r²SCAN+U predicts that sodium nickel titanium oxide (Na2Ni2TiO5) (P-1, no. 2) has a maximum atomic magnetic moment μ_max of 1.65 μ_B, a net magnetization of 0.00 T and an energy gain of the FM state over the most stable alternative spin configuration of -10 meV per magnetic atom. PBE predicts that cesium barium sulfide (Cs4BaS3) (Cmcm, no. 63) has a magnetization M of 0.00 μB per atom. r²SCAN gives lithium calcium silver phosphide (LiCaAg2P2) (P-3m1, no. 164) an atomic volume of 18.1 Å3/atom. PBE predicts that CrSCl (Pmmn, no. 59) has a maximum atomic magnetic moment μ_max of 2.70 μ_B, a net magnetization of 0.49 T and an energy gain of the FM state over the most stable alternative spin configuration of 0.0 meV per magnetic atom.